Computed values

At the r²SCAN + spin-orbit coupling level, Heusler MnRu2Ge shows a Mn orbital moment for magnetization along [1 1 −1] of 0.034 μB and a Mn orbital moment for magnetization along [1 −1 0] of 0.032 μB. At the HSE06 + spin-orbit coupling level, holes in HgCd2O3 [Imm2] shows a thermopower S with 1e+18 carriers/cm³ at 600 K of -168 uV/K, a thermopower S with 1e+19 carriers/cm³ at 600 K of 291 uV/K, a thermopower S with 1e+20 carriers/cm³ at 600 K of 343 uV/K and a thermopower S with 1e+21 carriers/cm³ at 600 K of 168 uV/K. According to r²SCAN+rVV10, Y5Mn2Te2 [Cmcm] has an average QTAIM atomic volume of Y of 20.1 Å3 and an average QTAIM atomic volume of Te of 39.3 Å3. At the HSE06 level, Cr on the Mg site (CrMg) in MgCu2GeTe4 [No. 121] shows a (0/1-) acceptor level above the valence band of 0.58 eV and a (0/1-) acceptor level below the conduction band of 0.30 eV. At the r²SCAN with HSE06 band edges level, Si on the Ti site (SiTi) in TiO2(B) [No. 12] (site 4i at 0.19 0 0.78, in the growth that favours it most) shows an E_form (E_F at midgap) of 1.14 eV. According to r²SCAN + spin-orbit coupling, TaNbMnFe [F-43m] has an orbital contribution to the Mn magnetic moment with spins oriented along the c axis of -0.004 μB. According to r²SCAN with HSE06 band edges, Mn on Al's site in chalcopyrite AgAlSe2 [I-42d] (in the growth that favours it most) (remark: further charges may be stable) has an E_form (E_F at midgap) of 0.20 eV. At the r²SCAN+U level, CrErO4 [No. 98] shows a r.m.s. amplitude of thermal vibration of Er along the c-axis at T = 298 K of 0.061 Å, a square root of the mean-square displacement (MSD) of Er along an axis normal to c at 298 K of 0.070 Å, a r.m.s. amplitude of thermal vibration of Cr along the c-axis at T = 298 K of 0.056 Å, a square root of the mean-square displacement (MSD) of Cr along an axis normal to c at 298 K of 0.069 Å, a r.m.s. amplitude of thermal vibration of O along the c-axis at T = 298 K of 0.082 Å and a square root of the mean-square displacement (MSD) of O along an axis normal to c at 298 K of 0.099 Å. At the r²SCAN level, a neutral Bi vacancy (VBi) in half-Heusler BiNiMg (Bi-rich) (remark: ends as Ni on Bi's site beside a vacancy of Ni) shows an E_f of 2.32 eV. At the MS2 level, InI [No. 63] shows a calculated minimum vertical gap between the valence and conduction bands of 1.15 eV. At the r²SCAN+rVV10 with HSE06 band edges level, As on the Se site (AsSe) in La4N2Se3 [No. 15] (site 8f at 0.12 0.13 0.54, in the growth that favours it most) shows a formation energy at the VBM for charge state 0 of 1.29 eV. According to r²SCAN with HSE06 band edges, F on the O site (FO) in alpha-NbO2 [No. 88] (site 16f at 0.12 0.02 0.75, in the growth that favours it most) (remark: further charges may be stable; The perfect crystal gains by a distortion that a defect or a carrier set off in another calculation, so it is probably unstable at 0 K, and these numbers are for the undistorted form) has an E_form (E_F at midgap) of 0.12 eV.